DFT results

compound	space group	system	functional	remark	smallest-magnitude principal value of the ¹⁷O hyperfine tensor [MHz]	principal component of A(¹⁷O) with the second-largest magnitude [MHz]	largest-magnitude principal value of the ¹⁷O hyperfine tensor [MHz]	core-polarization contribution to the ¹⁷O isotropic hyperfine coupling constant [MHz]
monoclinic ZrO2	P21/c	Sc on Zr's site, charge 0, spin 1/2, about C1 symmetry, nucleus: O with 2 Zr at 2.02 to 2.05 Å and 1 Sc at 2.15 Å, 2.74 Å from the atom with the most spin	DFT-HSE06	a lower, rearranged state exists	1.02	1.28	-14.0	4.11